Simulation summary

[RPBE] Sn diffusion along the coincidence interface of Cu(111) with C-terminated 3C-SiC(-1-1-1), 13:9 surface unit cells, twist angle 13.9°, in-plane strain in SiC of -1.4% and -1.4% (remark: the same calculation in r2SCAN missed its lab check; an idealized interface): E_m of the substitutional Sn–Cu vacancy pair along [1̄01] = 1.15 eV, E_m of the substitutional Sn–Cu vacancy pair along [12̄1] = 1.15 eV